Simulation summary

| Crystal | Space group | Theory | Formation energy from the elements [eV atom⁻¹] |
|---|---|---|---|
| Li3Cd3Ag6Sn4 | Cm | PET-MAD-S 1.6 (machine-learned potential) | -0.11 |